Calculations on a surface Ta atom (bonded to H and 10 Ta, and to C and Al of the adsorbate; 0.1 Å above the adsorbate-free surface's top heavy atom; one of 2 alike) beside the adsorbed product of the step AlMe2* → AlMe* + Me* (earlier: AlMe3 monomer dissociates at its bond to Me) on pristine Ta(110) (adsorbate coverage of 0.81 per nm²) with r²SCAN+rVV10 (remark: the product may have lower forms) yield a Ta–H bond length of 2.19 Å, a shortest Ta–Ta bond of 2.81 Å, a Ta-Ta bond length (max) of 3.41 Å, a substrate–adsorbate bond distance d(Ta–C) of 2.46 Å and a substrate–adsorbate bond distance d(Ta–Al) of 2.77 Å.